DFT results

UMn$_2$P$_2$ (I4/mmm, tetragonal) was studied in r2SCAN, where its volume that the moments add equals 15.86 % and its magnetic deformation equals 7.05 %.

Within PBEsol, TiMn4ZnGa2 (I41/amd) is found to have a volume that the moments add of 3.33 % and a magnetic deformation of 0.94 %.

Fe2P-type Mn2P (P-62m) was studied in r2SCAN, where its volume that the moments add equals 16.06 % and its magnetic deformation equals 5.17 %.